Calculated properties

Q: What does DFT (r2SCAN) give for TiNbFe4 (P-3m1)?
A: The total magnetic moment per atom is 1.33 μB per atom.

Task: estimate the DFT (r2SCAN) result for Hf4FeN2 (#63).
Answer: enthalpy of formation -1.18 eV per atom

Q: What does r2SCAN+rVV10 give for the Ni2TaGa(211) surface (#225) (NSP calculation)?
A: The work function φ is 4.50 eV.

Q: What does DFT-LDA give for Sr7ZnAl16Si16O64 (#1)?
A: The enthalpy of formation is -3.27 eV per atom.